Computed values

r2SCAN gives orthorhombic Sr6Ge5N2 [Pmmn] a Sr RMS displacement per axis at 298 K of 0.094 Å, a Ge RMS displacement per axis at 298 K of 0.097 Å and a N RMS displacement per axis at 298 K of 0.102 Å.
r2SCAN+rVV10 predicts that orthorhombic BaSrMnSe3 [Pnma] has a Ba RMS displacement per axis at 298 K of 0.102 Å, a Sr RMS displacement per axis at 298 K of 0.115 Å, a Mn RMS displacement per axis at 298 K of 0.106 Å and a Se RMS displacement per axis at 298 K of 0.105 Å.
r2SCAN+U gives CuFeF6 [R-3] a Cu RMS displacement per axis at 298 K of 0.072 Å, a Fe RMS displacement per axis at 298 K of 0.074 Å and a F RMS displacement per axis at 298 K of 0.104 Å.
r2SCAN+U predicts that orthorhombic Na2Li3FeO4 [Pnnm] has a Na RMS displacement per axis at 298 K of 0.121 Å, a Li RMS displacement per axis at 298 K of 0.105 Å, a Fe RMS displacement per axis at 298 K of 0.073 Å and an O RMS displacement per axis at 298 K of 0.092 Å.
r2SCAN gives orthorhombic YAu [Cmcm] an Y RMS displacement per axis at 298 K of 0.093 Å and an Au RMS displacement per axis at 298 K of 0.097 Å.
r2SCAN predicts that tetragonal CoPdP [P4/nmm] has a Co RMS displacement per axis at 298 K of 0.064 Å, a Pd RMS displacement per axis at 298 K of 0.090 Å and a P RMS displacement per axis at 298 K of 0.067 Å.
r2SCAN predicts that bcc Na has a Na RMS displacement per axis at 298 K of 0.280 Å.
r2SCAN predicts that monoclinic La2MnZrS6 [P2_1/c] has a La RMS displacement per axis at 298 K of 0.101 Å, a Mn RMS displacement per axis at 298 K of 0.108 Å, a Zr RMS displacement per axis at 298 K of 0.089 Å and a S RMS displacement per axis at 298 K of 0.098 Å.
r2SCAN+U predicts that K3Ca2UO6 [C2/m] has a K RMS displacement per axis at 298 K of 0.111 Å, a Ca RMS displacement per axis at 298 K of 0.079 Å, a U RMS displacement per axis at 298 K of 0.063 Å and an O RMS displacement per axis at 298 K of 0.087 Å.
r2SCAN+U gives spinel CdCr2O4 a Cd RMS displacement per axis at 298 K of 0.074 Å, a Cr RMS displacement per axis at 298 K of 0.059 Å and an O RMS displacement per axis at 298 K of 0.071 Å.
r2SCAN gives Ruddlesden-Popper Ba2SnO4 [I4/mmm] a Ba RMS displacement per axis at 298 K of 0.081 Å, a Sn RMS displacement per axis at 298 K of 0.058 Å and an O RMS displacement per axis at 298 K of 0.095 Å.
r2SCAN gives orthorhombic KAgNpS3 [Cmcm] a K RMS displacement per axis at 298 K of 0.178 Å, an Ag RMS displacement per axis at 298 K of 0.126 Å, a Np RMS displacement per axis at 298 K of 0.089 Å and a S RMS displacement per axis at 298 K of 0.107 Å.
r2SCAN+U gives V2(SO4)3 [C2/c] a V RMS displacement per axis at 298 K of 0.072 Å, a S RMS displacement per axis at 298 K of 0.075 Å and an O RMS displacement per axis at 298 K of 0.108 Å.
r2SCAN+rVV10 predicts that Al2BiSb [I-42d] has an Al RMS displacement per axis at 298 K of 0.113 Å, a Bi RMS displacement per axis at 298 K of 0.107 Å and a Sb RMS displacement per axis at 298 K of 0.103 Å.
r2SCAN predicts that Y3RuO7 [Amm2] has an Y RMS displacement per axis at 298 K of 0.076 Å, a Ru RMS displacement per axis at 298 K of 0.059 Å and an O RMS displacement per axis at 298 K of 0.095 Å.
r2SCAN predicts that tetragonal YZnSbO [P4/nmm] has an Y RMS displacement per axis at 298 K of 0.087 Å, a Zn RMS displacement per axis at 298 K of 0.131 Å, a Sb RMS displacement per axis at 298 K of 0.116 Å and an O RMS displacement per axis at 298 K of 0.088 Å.